First-principles data

Q: What does r2SCAN meta-GGA give for Na3Fe2O4 [C2221]?
A: The energy of the FM state above the lowest magnetic order (collinear or noncollinear) is 190 meV per magnetic atom.

Q: What does r2SCAN meta-GGA give for Al2Cr2S5 [P1]?
A: The energy of the FM state above the lowest magnetic order (collinear or noncollinear) is 78 meV per magnetic atom.

Q: What does r²SCAN+rVV10 give for MgMnVTe3 [P-6c2]?
A: The energy of the FM state above the lowest magnetic order (collinear or noncollinear) is 99 meV per magnetic atom.

Task: estimate the r2SCAN meta-GGA result for Na2Fe5O8 [C2].
Answer: energy of the FM state above the lowest magnetic order (collinear or noncollinear) 382 meV per magnetic atom